Task: estimate the r²SCAN result for Pd₂Pt₄Ge₃ [Amm2, No. 38] (ε_[010] = +2%, uniaxial).
Answer: V/N 15.4 Å^3/atom

Q: What does EV93 give for LiVRhTl [F-43m]?
A: The harmonic mean of the directional hole effective masses is 0.337 mₑ.